Computed values

PBEsol predicts that the band of the scissor of OH2 bonded to Mg (one mode per cell) at the reacting site before the step Mg-O-H* + Hf(NMe2)4 → Mg-O-Hf(NMe2)3* + HNMe2 (earlier: MgCp2 binds at O-H and loses Cp as CpH, then H2O replaces the grafted group's Cp with OH, releasing CpH) on OH-terminated α-cristobalite SiO2(101) with 4.9 single Si-OH groups per nm² (lateral cell size 1.6 nm²) (remark: such values missed their lab check in r2SCAN+rVV10; other bonds also changed, which the equation doesn't show) has a vibrational frequency in the harmonic approximation of 1574 1/cm.